First-principles data

compound, symmetry, method, result
K3SiSe3, C2/m, r2SCAN+rVV10, electron mass (along b) 0.41 m_e; electron mass (at 5° from [10−1]) 0.42 m_e; electron mass (at 10° from [101]) 5.8 m_e
CaYPS, No. 160, r2SCAN, electron mass (in the ab plane) 0.33 m_e; electron mass (along c) 0.34 m_e
Rb3Ce2ScS6, C2/m, r2SCAN+rVV10, electron mass (at 11° from [101]) 0.87 m_e; electron mass (along b) 0.88 m_e; electron mass (at 5° from [10−1]) 1.0 m_e
CaAl2Si2O8, No. 2, r2SCAN, electron mass (at 14° from [10−1]) 0.47 m_e; electron mass (at 14° from b) 0.49 m_e; electron mass (at 17° from [101]) 0.51 m_e